Stillinger-Weber (force field) predicts that Cd₅S₃Te₂ in Imm2, no. 44 has a lowest optical phonon at the zone centre (negative if imaginary) of 54.52 cm⁻¹.